Compound & Space group & Theory & Result \\
\hline
Tl2CaTa2O7 & C2/m & r2SCAN+rVV10 & m*_DOS (electrons) 1.1 m_0; effective density of states in the conduction band at 300 K 3e+19 cm⁻³; gap to the next-higher conduction band 0.13 eV; hole mass 1.2 m_0; mh* (DOS) 2.1 m_0; valence band effective density of states Nv at 300 K 7.9e+19 cm⁻³ \\
Ca2PtAuAl4 & #38 & r2SCAN meta-GGA & bulk modulus B 66 GPa \\
C12H13NO4 & #2 & r2SCAN+rVV10 & average net Bader charge per C atom 0.41 e; average net Bader charge per H atom 0.10 e; average net Bader charge per O atom -1.20 e; average net Bader charge per N atom -1.33 e \\
In3Ga9Al2 & #71 & r2SCAN meta-GGA & absorption cross section per unit volume of a small sphere in water from 400 to 700 nm 3.5 μm²/μm³; absorption cross section per unit volume of a small sphere in water from 700 to 1350 nm 1.1 μm²/μm³ \\
Y2ZrCo & #62 & r2SCAN meta-GGA & Y 4d partial density of states at the Fermi level per eV per Y atom 0.85; Zr 4d partial density of states at the Fermi level per eV per Zr atom 1.32; Co 3d partial density of states at the Fermi level per eV per Co atom 0.63 \\
Sc5Rh3 & #193 & r2SCAN meta-GGA & lightness in the CIE L*a*b* color space 75; CIELAB a* (+ red, − green) 5; b* value -2; CIELAB chroma C* 5 \\
Y8As4PS3 & #166 & r2SCAN meta-GGA & ħω_p (intraband, unscreened) 4.53 eV; lowest plasmon frequency 1.50 eV; transparency window width above the plasmon energy 0.28 eV; solar absorptance of an opaque sample 57 %; visible light transmittance of a 10 nm film 64 %; width of the hyperbolic region 0.00 eV \\
LaPdCuGe2 & #119 & r2SCAN meta-GGA & absorption cross section per unit volume of a small sphere in water from 400 to 700 nm 19 μm²/μm³; absorption cross section per unit volume of a small sphere in water from 700 to 1350 nm 8.5 μm²/μm³ \\
ScAu5 & #65 & r2SCAN meta-GGA & absorption cross section per unit volume of a small sphere in water from 400 to 700 nm 18 μm²/μm³; absorption cross section per unit volume of a small sphere in water from 700 to 1350 nm 4.8 μm²/μm³ \\
V6P2N & #12 & r2SCAN meta-GGA & absorption cross section per unit volume of a small sphere in water from 400 to 700 nm 12 μm²/μm³; absorption cross section per unit volume of a small sphere in water from 700 to 1350 nm 4.2 μm²/μm³ \\
SrTe2O6 & #149 & r2SCAN meta-GGA & atomic volume 15.4 Å³/atom \\
CsK2LaBr6 & #146 & r2SCAN+rVV10 & mean atoms-in-molecules (AIM) basin volume for Cs 40.3 Å3; mean atoms-in-molecules (AIM) basin volume for K 22.1 Å3; mean atoms-in-molecules (AIM) basin volume for La 22.1 Å3; mean atoms-in-molecules (AIM) basin volume for Br 46.3 Å3 \\
BaMnAlF7 & #15 & r2SCAN+U & EFG Vzz (Ba) 4.04 ×10²¹ V/m²; EFG asymmetry parameter η at the Ba site 0.44; Ba quadrupolar coupling constant CQ (absolute value) 23.0 MHz; max. NQR freq. (Ba) 11.9 MHz; EFG Vzz (Al) -0.75 ×10²¹ V/m²; EFG asymmetry parameter η at the Al site 0.28 \\
KNbH2Cl8 & #2 & r2SCAN+rVV10 & Cl 3p-band center vs. VBM (occupied states) -1.42 eV \\
AuCu3-type ThIn3 & - & r2SCAN meta-GGA & mean atoms-in-molecules (AIM) basin volume for Th 25.7 Å3; mean atoms-in-molecules (AIM) basin volume for In 26.6 Å3 \\
CaTmCuSe2S & Cmcm & r2SCAN meta-GGA & heat of formation -1.79 eV per atom \\
TaNiRh & #194 & r2SCAN meta-GGA & absorption cross section per unit volume of a small sphere in water from 400 to 700 nm 8.4 μm²/μm³; absorption cross section per unit volume of a small sphere in water from 700 to 1350 nm 4.7 μm²/μm³ \\
C3H2N6O2 & #19 & r2SCAN + spin-orbit coupling & VB spin splitting 1 meV; magnitude of the conduction-band spin splitting 0.00 meV \\
Sr2CuO2F2 & #139 & r2SCAN meta-GGA & bulk modulus B 102 GPa \\
Ti4Ni3 & R-3 & r2SCAN meta-GGA & Ti 3d partial density of states at the Fermi level per eV per Ti atom 0.82; Ni 3d partial density of states at the Fermi level per eV per Ni atom 0.40 \\
Y5Ni6In11 & #65 & r2SCAN meta-GGA & mean atoms-in-molecules (AIM) basin volume for Y 16.7 Å3; mean atoms-in-molecules (AIM) basin volume for Ni 17.5 Å3; mean atoms-in-molecules (AIM) basin volume for In 23.5 Å3 \\
Sc3Mn2RuGe3 & Amm2 & r2SCAN meta-GGA & per-atom electron population of the occupied Sc(3d) states 1.9; EF-referenced center of mass of the occupied Sc 3d partial DOS -2.11 eV; per-atom electron population of the occupied Mn(3d) states 5.6; EF-referenced center of mass of the occupied Mn 3d partial DOS -3.21 eV; per-atom electron population of the occupied Ru(4d) states 7.5; EF-referenced center of mass of the occupied Ru 4d partial DOS -2.26 eV \\
C7H8CuIN2O & #2 & r2SCAN+rVV10 & m*_DOS (electrons) 5.8 m_0; effective density of states in the conduction band at 300 K 3.5e+20 cm⁻³; gap to the next-higher conduction band 0.34 eV; hole mass 21 m_0; mh* (DOS) 13 m_0; valence band effective density of states Nv at 300 K 1.2e+21 cm⁻³ \\
CaAg2Ga5 & #71 & r2SCAN meta-GGA & average net Bader charge per Ca atom 1.42 e; average net Bader charge per Ag atom -0.53 e; average net Bader charge per Ga atom -0.07 e \\
V2PtC & #194 & r2SCAN meta-GGA & ħω_p (intraband, unscreened) 5.01 eV; unscreened plasma energy (minimum over polarisation directions) 3.60 eV; lowest plasmon frequency 11.77 eV; plasmonic figure of merit −ε′/ε″ at 633 nm 0.17; solar absorptance of an opaque sample 36 %; visible light transmittance of a 10 nm film 15 % \\
RbNpO2(NO3)3 & #167 & r2SCAN+U & net spin moment 0.06 Bohr magnetons per atom \\
Heusler ScCu2In & - & r2SCAN meta-GGA & Sc 3d partial density of states at the Fermi level per eV per Sc atom 0.76; Cu 3d partial density of states at the Fermi level per eV per Cu atom 0.082; In 5s partial density of states at the Fermi level per eV per In atom 0.017; In 5p partial density of states at the Fermi level per eV per In atom 0.28 \\
Nb3WCr8 & #156 & r2SCAN meta-GGA & heat of formation 0.20 eV per atom \\
YCu2Al & #166 & r2SCAN meta-GGA & dNN(Cu–Al) 2.52 angstrom; dNN(Y–Cu) 2.77 angstrom \\
Gd(SeO3)Br & #62 & r2SCAN meta-GGA & atomic volume 20.1 Å³/atom \\
CaNiSi2 & Cmcm & r2SCAN meta-GGA & EFG Vzz (Ca) 1.54 ×10²¹ V/m²; EFG asymmetry parameter η at the Ca site 0.35; Ca quadrupolar coupling constant CQ (absolute value) 1.52 MHz; max. NQR freq. (Ca) 0.322 MHz; EFG Vzz (Ni) 1.93 ×10²¹ V/m²; EFG asymmetry parameter η at the Ni site 0.88 \\
Li2SrSiO4 & #152 & r2SCAN shifted to the HSE06 gap & direct optical absorption onset E_onset at 1 μm⁻¹ 6.93 eV; calculated excess of the optical onset over the energy gap 0.45 eV; direct optical absorption onset E_onset at 10 μm⁻¹ 7.53 eV; direct contribution to the absorption coefficient at 589 nm 0.00 per μm; ideal PCE at 0.5 μm absorber thickness (direct transitions only) 0.0 % \\